Calculated properties

Crystal & Case & Theory & Remark & Result \\
\hline
single gas-phase pair of neutral B and Hf atoms & lowest potential curve found, separated-atom asymptote set to zero & scalar-relativistic r2SCAN & not checked against measurements; lacks spin-orbit coupling, which matters here & pair potential V(r) at r = 0.7 Å 184.0 eV; pair potential V(r) at r = 0.8 Å 108.9 eV; pair potential V(r) at r = 0.9 Å 64.47 eV; pair potential V(r) at r = 1 Å 38.25 eV; pair potential V(r) at r = 1.1 Å 22.87 eV; pair potential V(r) at r = 1.2 Å 13.53 eV \\
single gas-phase pair of neutral Cr and Ru atoms & lowest potential curve found, separated-atom asymptote set to zero & scalar-relativistic r2SCAN & not checked against measurements & pair potential V(r) at r = 0.25 Å 10762.7 eV; pair potential V(r) at r = 0.3 Å 7033.5 eV; pair potential V(r) at r = 0.35 Å 4701.6 eV; pair potential V(r) at r = 0.4 Å 3279.3 eV; pair potential V(r) at r = 0.45 Å 2352.0 eV; pair potential V(r) at r = 0.5 Å 1725.2 eV \\